With MACE-MPA-0 (machine-learned potential), we obtain for LaMn2NSi2 (#65) (uniaxial strain ∥ [100]: -0.5%) an elastic strain energy of 0.271 meV per atom and a uniaxial stress (+ tensile, − compressive) of -1.237 GPa.
With DFT-PBEsol, we obtain for CuGaO6Ti2 (#146) (-1.2% (10-10) biaxial strain) an elastic strain energy of 2.783 meV per atom and a mean biaxial stress (tension positive) of -3.462 GPa.
Calculations on CsH4PtRb (#119) (under uniaxial strain of +2% in the [100] direction, other dimensions fixed) with optB88-vdW yield an elastic strain energy of 0.507 meV per atom and a uniaxial stress (+ tensile, − compressive) of 0.363 GPa.
Calculations on C8H9NSe (#2) (+1.5% (001) biaxial strain) with rVV10 yield an elastic strain energy of 0.087 meV per atom and a mean biaxial stress (tension positive) of 0.105 GPa.
Calculations on Al2Ru (#139) (uniaxial strain ∥ [110]: -1%) with DFT-r2SCAN yield an elastic strain energy of 1.446 meV per atom and a uniaxial stress (+ tensile, − compressive) of -3.290 GPa.
Calculations on Ag5PO4F2 (Amm2) (-1.5% uniaxial strain along [100]) with SOGGA yield an elastic strain energy of 0.625 meV per atom and a uniaxial stress (+ tensile, − compressive) of -1.033 GPa.
With MACE-MPA-0 (machine-learned potential), we obtain for GeMn2V (#123) (biaxially strained by +2.4% in the (100) plane, cell otherwise fixed) an elastic strain energy of 15.84 meV per atom and a mean biaxial stress (tension positive) of 7.970 GPa.
With PET-OMAD-S (machine-learned potential), we obtain for CdIn2O6Si (#146) (uniaxial strain ∥ [0001]: +1.5%) an elastic strain energy of 1.687 meV per atom and a uniaxial stress (+ tensile, − compressive) of 3.068 GPa.
Calculations on Pb4S3Se3Sn2 (#8) (biaxially strained by -1.5% in the (100) plane, cell otherwise fixed) with DFT-PBEsol yield an elastic strain energy of 4.323 meV per atom and a mean biaxial stress (tension positive) of -1.826 GPa.
With DFT-r2SCAN, we obtain for AlIn3P2Sb2 (#156) (-0.5% (10-10) biaxial strain) an elastic strain energy of 0.388 meV per atom and a mean biaxial stress (tension positive) of -0.464 GPa.
Calculations on Cd6S2Se3Te (Cm) (+0.8% biaxial strain in the (001) plane) with DFT-PBEsol yield an elastic strain energy of 0.622 meV per atom and a mean biaxial stress (tension positive) of 0.460 GPa.
Calculations on As4Ga4In3Sb3 (#160) (biaxially strained by -3% in the (10-10) plane, cell otherwise fixed) with DFT-r2SCAN yield an elastic strain energy of 23.49 meV per atom and a mean biaxial stress (tension positive) of -4.733 GPa.
With MACE-MPA-0 (machine-learned potential), we obtain for Bi2GeO5 (#36) (+1.5% (001) biaxial strain) an elastic strain energy of 3.181 meV per atom and a mean biaxial stress (tension positive) of 2.148 GPa.
Calculations on GaInMgO4 (#160) (-1.6% (0001) biaxial strain) with DFT-PBEsol yield an elastic strain energy of 5.423 meV per atom and a mean biaxial stress (tension positive) of -4.593 GPa.
Calculations on Mn3Se6V (#148) (biaxially strained by +1.6% in the (0001) plane, cell otherwise fixed) with SevenNet-0 (machine-learned potential) yield an elastic strain energy of 3.657 meV per atom and a mean biaxial stress (tension positive) of 1.740 GPa.
With rigid-ion Morse (force field), we obtain for Mg4O8SnTi (#2) (-0.5% (001) biaxial strain) an elastic strain energy of 0.468 meV per atom and a mean biaxial stress (tension positive) of -1.213 GPa.